Calculations on an O atom (neighbours Ga at 1.82 Å (which has 4 O), Zn at 2.03 Å (4 O), In at 2.10 Å (6 O)) in amorphous phase of InGaZnO4 (3 K/ps quench) (defect-free, quenched sample 5) with LAK ΔSCF on r2SCAN geometries (remark: not checked against measurements; a learned potential made the glass) yield an O 1s BE shift vs. mean O BE of the defect-free film of -0.05 eV.